Calculated properties

Formula	Symmetry	Case	Functional	Result	expt.
rhombohedral CdInAsS	R3m, rhombohedral	-	HSE06+D3	mean atomic volume 26.0 Å³/atom	-
monoclinic Sc5O6	C2/m, monoclinic	(001) slab	DFT-r2SCAN	surface formation energy 1.46 J m-2	-
tetragonal NbVO4	I41md, tetragonal	-	DFT-r2SCAN	frequency of the lowest Γ-point optical mode 69 1/cm	-
orthorhombic Zr2O	Imma, orthorhombic	-	DFT-r2SCAN	formation energy -1.92 eV/atom	-
tetragonal ScTaCN	P4/mmm, tetragonal	spin-orbit: if heavy	the Boltzmann equation for a metal (on r2SCAN's electron-phonon coupling, with PBEsol's spin-orbit correction)	phonon-limited electrical resistivity at 300 K (r2SCAN, including any spin-orbit correction) 16.48 μΩ-cm; phonon contribution to the resistivity at T = 300 K along the best-conducting axis 13.82 μΩ-cm; ratio of the resistivity along the least conductive direction to that along the most conductive 1.32; electron MFP at 300 K (r²SCAN, incl. SOC correction if any) 7.0 nm; Drude relaxation time at 300 K (r2SCAN, with any spin-orbit correction) 7.7 fs; r2SCAN square-wire resistivity ρ (w = 8 nm, T = 300 K, any SOC correction included) 20.4 μΩ-cm	-
tetragonal YAgCu4O8	I-4, tetragonal	temperature: 900, bands: hse06, carriers: electrons, doping: 19	strained cells' levels (r2SCAN, without spin-orbit coupling)	electron deformation potential 2.4 eV	-
tetragonal LiY2Au6	I4/mmm, tetragonal	(112) slab	DFT-r2SCAN	surface formation energy 0.90 J m-2	-
Al2S3	Imm2	-	DFT-r2SCAN	magnetization M 0.00 Bohr magnetons per atom	-
K3Na2LiP18	P1	-	DFT-r2SCAN	theoretical minimum vertical gap between the valence and conduction bands 1.91 eV	-
BeSiO3	R-3c	-	DFT-r2SCAN	mean atomic volume 7.3 Å³/atom	-
orthorhombic AgGaS2	Pmc21, orthorhombic	-	DFT-r2SCAN	theoretical minimum vertical gap between the valence and conduction bands 1.29 eV	AgGaS2 (I-42d): band gap 2.7 eV
tetragonal LaAlN2	I-42d, tetragonal	-	DFT-HSE06	magnetization M 0.00 Bohr magnetons per atom	-
tetragonal CuZnAuSiTe4	I-4, tetragonal	temperature: 300, bands: hse06, carriers: electrons, doping: 19	strained cells' stresses (r2SCAN+rVV10)	P-wave modulus M as provided to AMSET 90 GPa	-
BaLaY3Si3O13	P-3	(0001) surface	DFT-r2SCAN	IP 5.16 eV	-
MnSi4P5	P1	-	DFT-HSE06	theoretical minimum vertical gap between the valence and conduction bands 1.24 eV	-
orthorhombic WCo2	Cmcm, orthorhombic	no spin	DFT-r2SCAN	theoretical density 14.09 g/cm3; E_coh per atom 5.57 eV/atom; density of states at the Fermi energy 1.128 per eV per atom	-